CuZnO<sub>2</sub> (R-3m); SevenNet-l3i5 (machine-learned potential); frequency of the lowest Γ-point optical mode (negative values denote imaginary frequencies): -109.9 1/cm
TiSiC<sub>2</sub> (P3m1); DFT (PBEsol); frequency of the lowest Γ-point optical mode (negative values denote imaginary frequencies): 86.64 1/cm
CrTiS<sub>4</sub> (Cmmm); PET-OMat-S (machine-learned potential); frequency of the lowest Γ-point optical mode (negative values denote imaginary frequencies): 44.25 1/cm
SbAlSe<sub>2</sub>Te (R3m); PBE+D3(BJ); frequency of the lowest Γ-point optical mode (negative values denote imaginary frequencies): 50.13 1/cm
ScPb<sub>2</sub>NbO<sub>6</sub> (Amm2), (001) biaxial strain, ε = +1%; DFT (PBEsol); frequency of the lowest Γ-point optical mode (negative values denote imaginary frequencies): 40.96 1/cm; ⟨ε<sub>∞</sub>⟩: 6.287; n<sub>∞</sub> (orientational average): 2.507
HfZrS2Se2 (P-3m1), +3% uniaxial strain along [1-100], other dimensions held; MACE-MPA-0+D3(BJ) (machine-learned potential); frequency of the lowest Γ-point optical mode (negative values denote imaginary frequencies): 21.29 1/cm
ordered Hf<sub>0.5</sub>Zr<sub>0.5</sub>C (R-3m), (0001) biaxial strain, ε = -2%; DFT (PBEsol); frequency of the lowest Γ-point optical mode (negative values denote imaginary frequencies): 171.0 1/cm
Ni<sub>4</sub>TiSiO<sub>8</sub> (F-43m); DFT (PBEsol); frequency of the lowest Γ-point optical mode (negative values denote imaginary frequencies): 151.0 1/cm